trigonal Hf3SnCN (P-3m1, no. 164)
functional: DFT-r2SCAN
absorptive part of the interband relative permittivity at 3 eV: 14
absorptive part of the interband relative permittivity at 5 eV: 8.2

monoclinic Mg2Mn3TiS8 (C2/m, no. 12)
functional: DFT-r2SCAN
magnetic moment per atom: 0.3 μB/atom

monoclinic (H3O)Sc(H5O2)F5·2H2O (Pc, no. 7)
functional: r2SCAN+rVV10
mean net atomic charge of Sc from Bader analysis: 2.25 e
mean net atomic charge of O from Bader analysis: -1.26 e
mean net atomic charge of H from Bader analysis: 0.66 e
mean net atomic charge of F from Bader analysis: -0.78 e

Ca3Au2Ga (P4/mmm)
functional: DFT-r2SCAN
mean atomic volume: 24 Å³ per atom